First-principles data

compound	symmetry	case	method	remark	isotropic ²⁷Al hyperfine coupling a [MHz]	axial ²⁷Al hyperfine coupling b (A∥ = a + 2b) [MHz]
corundum (alumina)	-	interstitial Fe atom (Feᵢ), charge +1, spin 3/2, about Ci symmetry, nucleus: Al with 6 O at 1.83 to 2.03 Å, 2.82 Å from the atom with the most spin, mean of 2 alike	DD-PBE0 on HSE06 geometries	the isotropic part lacks core polarization	0.15	0.82
wurtzite AlN	P63mc	C on N's site next to interstitial H, charge -1, spin 1/2, about Cs symmetry, nucleus: Al with 3 N at 1.90 to 1.91 Å and 1 C at 1.91 Å, 2.31 Å from the atom with the most spin, mean of 2 alike	r2SCAN on HSE06 geometries	this charge is never the stable one; the isotropic part lacks core polarization	20.9	2.57